First-principles data

Formula, Symmetry, Functional, Electron effective mass [electron masses]
B2NP, Pmm2, PBE+D3(BJ), 0.56